First-principles data

We ran SevenNet-0 (machine-learned potential) on MnGaSi (No. 139) (+1% biaxial strain in the (001) plane) and found that its lowest optical phonon frequency at Γ (imaginary shown as negative) is 67.00 1/cm.
When MgSiO<sub>3</sub> (No. 12) is calculated with optB86b-vdW (remark: doubtful: it includes the strain energy of another functional's geometry), the formation energy per atom is -3.00 eV per atom. In experiments on MgSiO3 (orthoenstatite, Pbca), the formation enthalpy is -1546.3 kJ/mol (298 K, calorimetry).
When Na2HfO3 (C2/c) is calculated with r2SCAN+D3(BJ), the ε<sub>s</sub> is 6.6.
When Cs<sub>2</sub>Ca<sub>2</sub>SbBi (No. 99) is calculated with DFT-PBEsol, the compression modulus is 18 GPa.
We ran DFT-r2SCAN on MgZn<sub>2</sub>In<sub>2</sub>O<sub>6</sub> (No. 160) (+1% biaxial strain in the (11-20) plane) and found that its lowest optical phonon frequency at Γ (imaginary shown as negative) is 56.10 1/cm, its one-third of the trace of the high-frequency dielectric tensor is 4.084 and its n<sub>∞</sub> (orientational average) is 2.021.
When Nb<sub>2</sub>TiAlC<sub>2</sub> (No. 186) is calculated with DFT-r2SCAN, the phonon contribution to the basal-plane electrical resistivity at 300 K is 22.11 uOhm cm, the phonon resistivity ρ<sub>ph</sub> parallel to c at T = 300 K is 46.91 uOhm cm, the electron-phonon coupling parameter is 0.284 and the electronic mean free path at T = 300 K is 7.947 nm.
We ran WC on GaTaO<sub>4</sub> (No. 65) (remark: doubtful: it includes the strain energy of another functional's geometry) and found that its formation energy per atom is -2.50 eV per atom.
We ran DFT-PBEsol on Sn9Si (R3m) (+1% biaxial strain in the (0001) plane) (remark: without LO-TO splitting) and found that its highest-frequency Γ mode without LO–TO splitting is 312 1/cm.